Simulation summary

Calculations on Br2Ca3EuP2 (Pm) with r²SCAN yield a ΔH_f of -1.85 eV atom⁻¹.
Calculations on In2NO2PZn2 (Pm) with PBEsol yield a ΔH_f of -0.66 eV atom⁻¹.
Calculations on Bi3SbSc2Te9 (Cm) with mBEEF (remark: doubtful: it includes the strain energy of another functional's geometry) yield a ΔH_f of -0.56 eV atom⁻¹.
Calculations on HfPtSe2Te2 (Cm) with rVV10 yield a ΔH_f of -0.65 eV atom⁻¹.
With GAM, we obtain for Mg6SSe5 (C2/m) a ΔH_f of -0.73 eV atom⁻¹.
Calculations on Ni2Sb2Sr (P4/nmm) with r²SCAN yield a ΔH_f of -0.57 eV atom⁻¹.
Calculations on CoMg4 (Pm-3m) with rVV10 yield a ΔH_f of 0.30 eV atom⁻¹.
Calculations on AgF2H (R-3m) with r²SCAN yield a ΔH_f of -1.41 eV atom⁻¹.
Calculations on Si4Ti3W2Zr (Amm2) with r²SCAN yield a ΔH_f of -0.70 eV atom⁻¹.
Calculations on BaPtSi3 (I4mm) with PBEsol yield a ΔH_f of -0.71 eV atom⁻¹.
With PBEsol, we obtain for Cd4HgS3Te2 (Cm) a ΔH_f of -0.45 eV atom⁻¹.
Calculations on Co2Ga3Ni (P-3m1) with SevenNet-0 (machine-learned potential) yield a ΔH_f of -0.33 eV atom⁻¹.
Calculations on CoIn2Ni5 (I4/mmm) with SevenNet-0 (machine-learned potential) yield a ΔH_f of -0.01 eV atom⁻¹.
With MACE-MPA-0 (machine-learned potential), we obtain for GaMgNiRu (F-43m) a ΔH_f of -0.26 eV atom⁻¹.
Calculations on Bi2SnO5 (Cmc21) with r²SCAN yield a ΔH_f of -1.44 eV atom⁻¹.
Calculations on a two-dimensional crystal of BiGaSnTe (R3m) (1L) with LDA (remark: doubtful: it includes the strain energy of another functional's geometry) yield a ΔH_f of 0.00 eV atom⁻¹.
With MACE-MPA-0+D3(BJ) (machine-learned potential), we obtain for a two-dimensional crystal of S10Sn2Ti2Zr (C2/m) (1L) a ΔH_f of -0.95 eV atom⁻¹.
Calculations on CoFeNi2 (P-3m1) with r²SCAN (remark: doubtful: it includes the strain energy of another functional's geometry) yield a ΔH_f of 0.01 eV atom⁻¹.
With PBEsol, we obtain for BaMgO6Zr2 (I-42m) a ΔH_f of -3.16 eV atom⁻¹.
Calculations on Al3Bi4Cd4GaTe4 (R3m) with BEEF-vdW (remark: doubtful: it includes the strain energy of another functional's geometry) yield a ΔH_f of -0.17 eV atom⁻¹.
With PBEsol, we obtain for ullmannite-type IrSSb a ΔH_f of -0.55 eV atom⁻¹.
With PET-OMAD-S+D3(BJ) (machine-learned potential), we obtain for Ga6SSe3Te2 (Cm) a ΔH_f of -0.45 eV atom⁻¹.
With SevenNet-l3i5 (machine-learned potential), we obtain for δ-O3SiSr a ΔH_f of -3.01 eV atom⁻¹. In experiments on O3SiSr (C2/c), the formation enthalpy is -1633.9 kJ/mol, or -3.3868 eV/atom (298 K).
Calculations on PdAg3 (Pmmn) with HSE06 (remark: doubtful: it includes the strain energy of another functional's geometry) yield a ΔH_f of -0.10 eV atom⁻¹.